formula, method, remark, out-of-plane high-frequency dielectric constant of the film
cubic LaAlO₃ (110) (distorted by relaxation) on a SrRuO₃ (100) substrate, r2SCAN+rVV10, this method missed its lab check, 4.44
Zr₃GeO₈ (101) on a WC (112̄0) substrate, r2SCAN+rVV10, this method missed its lab check, 4.86
P63mc AlN(11-20) on Fm-3m Al(111), r2SCAN+rVV10, this method missed its lab check, 4.20
Fm-3m BaF2(111) on monolayer MoS2, r2SCAN+rVV10, this method missed its lab check, 2.30
MgO (100) on a WC (101̄0) substrate, r2SCAN+rVV10, this method missed its lab check, 3.02
AlF₃ (101̄4) on a Rh (111) substrate, r2SCAN+rVV10, this method missed its lab check, 1.99
Fm-3m SrF2(111) on Im-3m Mo(110), r2SCAN+rVV10, this method missed its lab check, 2.18
ferroelectric orthorhombic HfO₂ (210) on a TiAl (101) substrate, r2SCAN+rVV10, this method missed its lab check, 4.70